Calculated properties

At the DFT-HSE06 level, SnMg2N [P6_3/mmc] shows a theoretical band gap of 0.0 eV.
At the r2SCAN+rVV10 shifted to the HSE06 gap level, C4H6O4Zn [P2_1/c] shows an onset of direct absorption at 1 per μm of 7.09 eV, a theoretical onset above band gap of 0.17 eV, an onset of direct absorption at 10 per μm of 7.32 eV, a direct absorption at 589 nm of 0.00 per μm and an efficiency of an ideal solar cell 0.5 μm thick by direct absorption of 0.0 %.
At the DFT-r2SCAN level, Cu5Pt2Pd2 [P-1] shows a nearest neighbours (Cu–Cu) of 2.60 Å, a nearest neighbours (Pt–Cu) of 2.61 Å and a nearest neighbours (Pd–Cu) of 2.63 Å.
At the DFT-r2SCAN level, CuNiCa2 [P2_1/m] shows a mean Bader charge (Ca) of 1.29 e, a mean Bader charge (Ni) of -1.39 e and a mean Bader charge (Cu) of -1.19 e.
At the r2SCAN+U shifted to the HSE06 gap level, Mo2MnBaO8 [R-3] shows an onset of direct absorption at 1 per μm of 3.95 eV, a theoretical onset above band gap of 0.07 eV, an onset of direct absorption at 10 per μm of 4.01 eV, a direct absorption at 589 nm of 0.00 per μm and an efficiency of an ideal solar cell 0.5 μm thick by direct absorption of 0.1 %.
At the r2SCAN+U level, MnV4O12 [P1] shows an elastic constant (C11) of 184 GPa, an elastic constant (C12) of 43.8 GPa, an elastic constant (C13) of 39.4 GPa, an elastic constant (C22) of 177 GPa, an elastic constant (C23) of 80.2 GPa and an elastic constant (C33) of 125 GPa.
According to r2SCAN+rVV10, Bi2AlTe2BrCl4 [C2/c] has a bulk over shear modulus of 1.88, a longitudinal sound speed of 2.73 km/s, a transverse sound speed of 1.52 km/s, a mean sound speed of 1.69 km/s, a Debye temperature of 163 K and a minimum lattice thermal conductivity of 0.33 W/(m K).
According to DFT-r2SCAN, Zr2NpUN4 [P2/m] has a site moments (U) of 1.45 μB and a site moments (Np) of 2.97 μB.
At the r2SCAN+rVV10 level, NaAuSiH6 [P1] shows a theoretical least direct gap with spin-orbit coupling of 3.37 eV.
At the DFT-HSE06 level, sodium chromium diphosphate [P2_1/c] shows a sizes of the largest moments within atomic spheres (Cr) of 2.43 μB.
According to r2SCAN+rVV10, PtNbTe5 [Cmcm] has a permittivity at 633 nm (ε1) of 5.4 and a permittivity at 633 nm (ε2) of 13.
At the DFT-r2SCAN level, GaPtZrMg [F-43m] shows a mean Bader basin volume (Mg) of 5.6 Å³, a mean Bader basin volume (Zr) of 14.3 Å³, a mean Bader basin volume (Pt) of 29.2 Å³ and a mean Bader basin volume (Ga) of 21.3 Å³.